Computed values

CuGa3P2Se2 (P-4m2, #115) (gap: HSE06, wavelength: 589, thickness: 500) was studied in an independent-particle absorption spectrum (r²SCAN, shifted to HSE06's gap), where its calculated blueshift of the optical absorption onset from the electronic band gap equals 0.08 eV, its refractive index at a wavelength of 589 nm equals 3.27 and its refractive-index anisotropy at 589 nm equals 0.144.

Ca4NCl5 (C2/m, #12) (gap: HSE06, wavelength: 589, thickness: 500) was studied in an independent-particle absorption spectrum (r²SCAN, shifted to HSE06's gap), where its calculated blueshift of the optical absorption onset from the electronic band gap equals 0.06 eV, its refractive index at a wavelength of 589 nm equals 1.86 and its refractive-index anisotropy at 589 nm equals 0.027.

Cu2CdO4 (I41/a) (gap: HSE06, wavelength: 589, thickness: 500) was studied in an independent-particle absorption spectrum (r²SCAN, shifted to HSE06's gap), where its calculated blueshift of the optical absorption onset from the electronic band gap equals 0.32 eV, its refractive index at a wavelength of 589 nm equals 3.48 and its refractive-index anisotropy at 589 nm equals 0.908.

Ag2HgSiTe4 (I-42m, #121) (gap: HSE06, wavelength: 589, thickness: 500) was studied in an independent-particle absorption spectrum (r²SCAN, shifted to HSE06's gap), where its calculated blueshift of the optical absorption onset from the electronic band gap equals 0.06 eV, its refractive index at a wavelength of 589 nm equals 3.45 and its refractive-index anisotropy at 589 nm equals 0.447.